DFT results

When Sm4N2S3 [No. 12] is calculated with r2SCAN, the vibrational Helmholtz free energy at 50 K is 43 meV atom⁻¹, the vibrational Helmholtz free energy at 100 K is 40 meV atom⁻¹, the vibrational Helmholtz free energy at 200 K is 24 meV atom⁻¹, the vibrational Helmholtz free energy at 298 K is -1 meV atom⁻¹, the vibrational Helmholtz free energy at 600 K is -119 meV atom⁻¹ and the vibrational Helmholtz free energy at 1000 K is -334 meV atom⁻¹.

We ran r2SCAN on ordered Mg0.5Hg0.5S [No. 160] and found that its averaged Mg self-IFC is 103 N/m, its averaged Hg self-IFC is 72 N/m and its averaged S self-IFC is 119 N/m.